Calculated properties

MgV2O4 (P-1); r2SCAN+U; CBM effective mass 3.50 m₀